beta-gallium(III) oxide, substitutional Al on the Ga site paired with a missing Ga atom, net charge -3, at the Ga lattice position having 4 O atoms 1.84 to 1.87 Å away by r2SCAN meta-GGA => ⟨q$_{Bader}$⟩ over 6 O atoms at 1.9 Å from the defect centre -1.38 e, ⟨q$_{Bader}$⟩ over 4 Ga atoms at 2.8 Å from the defect centre 1.96 e, ⟨q$_{Bader}$⟩ over 3 Ga atoms at 3.4 Å from the defect centre 1.90 e, ⟨q$_{Bader}$⟩ over 2 O atoms at 3.8 Å from the defect centre -1.27 e